{"formula": "ZnGeN2", "sg": "P-6m2", "case": "on the lattice of ZnSiN2", "xc": "DFT-LDA", "density of states within about 0.2 eV of the Fermi level [states/eV per atom]": 0.267, "mean Fermi velocity [10⁵ m/s]": 4.556}
{"formula": "TiW2NbCo8", "sg": "R3m", "xc": "MACE-MPA-0 (machine-learned potential)", "shear modulus (Hill average) [GPa]": 88.57, "Young's modulus (Hill average) [GPa]": 233.8, "elastic constant C11 [GPa]": 349.3, "elastic constant C12 [GPa]": 170.8, "elastic constant C13 [GPa]": 148.4, "elastic constant C33 [GPa]": 314.8}
{"formula": "In3GaTeSe3", "sg": "P3m1", "case": "uniaxial strain ε = +2% along [0001]", "xc": "PBE+D3(BJ)", "mean transverse strain [%]": -0.229}
{"formula": "Mg2HgZnS4", "sg": "P4mm", "xc": "DFT (r2SCAN)", "remark": "doubtful: it relaxed to a cell whose proportions differ from the given one's by over 8%", "density of states within about 0.2 eV of the Fermi level [states/eV per atom]": 0.073}
{"formula": "InScS3", "case": "sheet", "xc": "HSEsol", "calculated smallest direct gap [eV]": 3.534}
{"formula": "WSiAs", "sg": "P4/nmm", "xc": "DFT (r2SCAN)", "formation energy [eV per atom]": -0.05}
{"formula": "Pb2HfSnO6", "sg": "P4/mmm", "case": "lattice parameters set to Pb2TiSnO6 values", "xc": "DFT (PBEsol)", "hole mass (harmonic mean over directions) [m_e]": 0.453}
{"formula": "LiAg3Pd2H4", "sg": "Amm2", "case": "under uniaxial strain of +2% in the [100] direction, other dimensions fixed", "xc": "MS2", "density of states within about 0.2 eV of the Fermi level [states/eV per atom]": 0.125}